Calculated properties

Formula & Symmetry & Case & Functional & Result \\
\hline
La$_5$In$_3$ & C2/c, No. 15 & - & optPBE-vdW & average DOS within approximately ±0.4 eV of the Fermi level 1.245 states/eV per atom \\
SrSc$_4$Zn$_5$ & - & thin (110)-oriented layer, ca. 7 Å thick, in the ordered crystal's own setting & HSE06 hybrid DFT & average DOS within approximately ±0.2 eV of the Fermi level 0.590 states/eV per atom \\